Computed values

We ran DFT (r2SCAN) on Al1 As5 B2 Ga2 (Imm2) and found that its average volume per atom is 18.8 Å³ per atom.
When Ge1 Na2 Te4 Zn1 (I-4) is calculated with DFT (r2SCAN), the average volume per atom is 33.6 Å³ per atom.
We ran DFT (r2SCAN) on copper aluminum ditelluride (I-42d) (ε_[001] = -2.25%, uniaxial) and found that its average volume per atom is 27.2 Å³ per atom.
We ran DFT (r2SCAN) on Cs3NbO2S2 (Imm2) and found that its average volume per atom is 35.2 Å³ per atom.